First-principles data

Q: What does DFT-PBE give for B2 ScRu (under biaxial strain of +1% in the (001) plane) (remark: without LO-TO splitting)?
A: The highest Γ-point phonon frequency is 206 cm-1.

Q: What does DFT-PBE give for Y2C in R-3m (ε_[0001] = -3%, uniaxial)?
A: The calculated electronic band gap is 0.00 eV.
As measured, unstrained Y2C (R-3m) has a band gap of 0 eV (metallic, no gap).

Task: estimate the GW (G₀W₀@PBE) result for ordered Mg0.5Cd0.5S in P3m1.
Answer: calculated Eg^dir 3.176 eV

Q: What does TPSS give for ZB InP (ε_[110] = +1.2%, uniaxial)?
A: The hole conductivity effective mass (directional harmonic mean) is 0.114 mₑ.
Experimentally, unstrained InP (F-43m) has a hole mass of 0.42 m_e (density-of-states).

Q: What does DFT-PBEsol give for CaCd2Sb2 in P-3m1?
A: The C44 is 14.10 GPa, the Voigt-Reuss-Hill Poisson ratio ν_VRH is 0.310, the vL (polycrystal) is 3.427 km/s, the polycrystalline transverse sound velocity is 1.799 km/s and the θD from the mean sound velocity is 197.4 K.

Q: What does PET-OMAD-S (machine-learned potential) give for dolomite-type MgCdC2O6?
A: The polycrystalline transverse sound velocity is 3.401 km/s and the θD from the mean sound velocity is 520.1 K.

Task: estimate the DFT-PBEsol result for Pd in Fm-3m.
Answer: bulk modulus B0 207 GPa
Experimentally, Pd (Fm-3m) has a bulk modulus of 189 GPa (fcc).

Task: estimate the DFT-r2SCAN result for Hf2ZrC3 in P-3m1.
Answer: atomic volume 12.7 Å3/atom

Q: What does HSE06@PBE give for LuYO3 in P3m1 (at the lattice parameters of LaYO3)?
A: The calculated electronic band gap is 5.24 eV.

Q: What does DFT (LDA) give for PtS in P42/mmc (-1.5% uniaxial strain along [001])?
A: The E(ε) − E(0) is 2.574 meV per atom and the σ (uniaxial, tension positive) is -2.996 GPa.

Task: estimate the DFT-PBE result for WC-type HfS.
Answer: D(E) averaged from about 0.2 eV below to about 0.2 eV above EF 0.071 states/eV per atom

Task: estimate the MEAM (force field) result for Pt2Al3 in P-3m1 (at 5 GPa).
Answer: atomic volume 15.8 Å3/atom

Q: What does DFT-PBEsol give for chalcopyrite AgGaS2 in I-42d (remark: doubtful)?
A: The calculated Eg^dir is 0.954 eV.
Experimentally, it has a band gap of 2.7 eV (chalcopyrite, 298 K).

Task: estimate the DFT-PBEsol result for tetragonal GeO2 (under biaxial strain of -0.75% in the (001) plane).
Answer: C33 531.0 GPa, C44 146.1 GPa, E(ε) − E(0) 1.281 meV per atom, mean in-plane normal stress in the tension-positive convention -2.806 GPa, Voigt-Reuss-Hill Poisson ratio ν_VRH 0.268 and vL (polycrystal) 8.252 km/s
In the lab, unstrained GeO2 (rutile structure, P42/mnm) shows a C33 of 599.4 GPa (298 K) and a C44 of 161.5 GPa (298 K). In the lab, unstrained GeO2 (rutile, P42/mnm) shows a longitudinal speed of sound of 8.56 km/s (293 K, Hill average of single-crystal elastic constants, ultrasonic pulse). In the lab, unstrained GeO2 (tetragonal, P42/mnm) shows a Poisson's ratio of 0.26.

Q: What does GLLB-SC give for cubic perovskite CsCaF3 (remark: doubtful)?
A: The hole conductivity effective mass (directional harmonic mean) is 1.986 mₑ.

Q: What does DFT-PBEsol give for γ-VH2 in Fm-3m?
A: The calculated density is 4.871 g/cm^3, the mean NN distance is 1.803 Å, the lattice parameter a is 4.164 Å and the mean distance between the vanadium site and the 8 closest atoms is 1.803 Å.
When it is measured, the density is 4.51 g/cm³ and a = 4.271 Å (fcc).